DFT results

[r2SCAN] triclinic hilgardite (Ca2B5O9Cl·H2O) (space group P1, triclinic) (remark: signs depend on the cell's orientation): d33 coefficient for second-harmonic generation = -0.95 pm/V, d22 coefficient for second-harmonic generation = 0.92 pm/V, d31 coefficient for second-harmonic generation = 0.80 pm/V, d13 coefficient for second-harmonic generation = -0.77 pm/V, d11 coefficient for second-harmonic generation = 0.69 pm/V, d16 coefficient for second-harmonic generation = -0.32 pm/V
[r2SCAN] Bi2 Hf1 Mg1 O6 (space group R3, rhombohedral) (remark: signs depend on the cell's orientation): d31 coefficient for second-harmonic generation = -7.78 pm/V, d22 coefficient for second-harmonic generation = -3.91 pm/V, d33 coefficient for second-harmonic generation = -3.66 pm/V, d11 coefficient for second-harmonic generation = -1.39 pm/V
[r2SCAN] half-Heusler LiMgBi (space group F-43m, cubic) (remark: signs depend on the cell's orientation): d14 coefficient for second-harmonic generation = -77.7 pm/V
[r2SCAN] Ca2 Ge1 P2 (space group Cmc2_1, orthorhombic) (remark: signs depend on the cell's orientation): d33 coefficient for second-harmonic generation = 96.4 pm/V, d31 coefficient for second-harmonic generation = 21.0 pm/V, d32 coefficient for second-harmonic generation = 18.8 pm/V
[r2SCAN] La3(TeO6)(BO3) (space group P63) (remark: signs depend on the cell's orientation): d31 coefficient for second-harmonic generation = 0.34 pm/V, d33 coefficient for second-harmonic generation = -0.12 pm/V
[r2SCAN] Ga2 Ge1 Mg1 N4 (space group I-42m, tetragonal) (remark: signs depend on the cell's orientation): d14 coefficient for second-harmonic generation = -5.02 pm/V
[r2SCAN] LiC5H3O4N2·H2O (space group P1) (remark: signs depend on the cell's orientation): d16 coefficient for second-harmonic generation = 0.33 pm/V, d12 coefficient for second-harmonic generation = -0.06 pm/V, d32 coefficient for second-harmonic generation = 0.02 pm/V, d14 coefficient for second-harmonic generation = -0.01 pm/V
[r2SCAN] Ag2CuAsO4 (space group P1) (remark: signs depend on the cell's orientation): d11 coefficient for second-harmonic generation = -254 pm/V, d13 coefficient for second-harmonic generation = -150 pm/V, d22 coefficient for second-harmonic generation = 138 pm/V, d12 coefficient for second-harmonic generation = -102 pm/V, d32 coefficient for second-harmonic generation = 69.9 pm/V, d33 coefficient for second-harmonic generation = 52.1 pm/V
[r2SCAN] WMo3Se2S6 (space group P3m1) (remark: signs depend on the cell's orientation): d22 coefficient for second-harmonic generation = -8.63 pm/V, d33 coefficient for second-harmonic generation = 1.67 pm/V, d31 coefficient for second-harmonic generation = 1.39 pm/V
[r2SCAN] Bi1 Ca1 O3 (space group R3, rhombohedral) (remark: signs depend on the cell's orientation): d22 coefficient for second-harmonic generation = 13.0 pm/V, d33 coefficient for second-harmonic generation = -8.79 pm/V, d11 coefficient for second-harmonic generation = -2.06 pm/V, d31 coefficient for second-harmonic generation = -1.66 pm/V
[r2SCAN] F9 Ga2 In1 (space group P321, trigonal) (remark: signs depend on the cell's orientation): d11 coefficient for second-harmonic generation = 0.17 pm/V
[r2SCAN] KNbSi2O7 (space group P4bm) (remark: signs depend on the cell's orientation): d33 coefficient for second-harmonic generation = 6.25 pm/V, d31 coefficient for second-harmonic generation = 1.90 pm/V
[r2SCAN] AgAlS2 (space group P3m1) (remark: signs depend on the cell's orientation): d33 coefficient for second-harmonic generation = -10.8 pm/V, d31 coefficient for second-harmonic generation = -5.67 pm/V, d22 coefficient for second-harmonic generation = -1.24 pm/V
[r2SCAN] CoAsS (space group Pca21) (remark: signs depend on the cell's orientation): d33 coefficient for second-harmonic generation = -55.9 pm/V, d32 coefficient for second-harmonic generation = -19.7 pm/V, d31 coefficient for second-harmonic generation = -0.73 pm/V
[r2SCAN] SiO2 (space group Cmc21) (remark: signs depend on the cell's orientation): d32 coefficient for second-harmonic generation = -0.12 pm/V, d33 coefficient for second-harmonic generation = 0.11 pm/V, d31 coefficient for second-harmonic generation = 0.02 pm/V
[r2SCAN] wurtzite-stannite Cu2MgSiSe4 (remark: signs depend on the cell's orientation): d33 coefficient for second-harmonic generation = 15.3 pm/V, d32 coefficient for second-harmonic generation = -4.97 pm/V, d31 coefficient for second-harmonic generation = 2.00 pm/V